First-principles data

Compound	System	Functional	Remark	Result
adsorbed layer of Cl atoms on Ni/Si-terminated NiSi(111)	1.16 nm² cell	optB88-vdW//rev-vdW-DF2	not checked against measurements; the surface itself rearranges	ΔEf per adsorbate at 11.2 nm^-2 vs. Cl2(g), mean -1.58 eV
gas-phase formation of NbHBr4 and Al(CH3)2Br from NbBr5 and AlH(CH3)2 via ligand exchange	-	ωB97X-D3(BJ)	-	first reactant's reacting Nb–Br bond length 2.45 angstrom; MBO of the reacting Nb–Br bond in reactant 1 1.16; Hirshfeld charge of Nb in the first reactant 0.61 e; length of the aluminum–hydrogen bond that reacts in the second reactant 1.59 angstrom; Mayer bond order in reactant 2 of the Al–H bond involved in the reaction 0.94; Hirshfeld (stockholder) charge of aluminum in the second reactant 0.55 e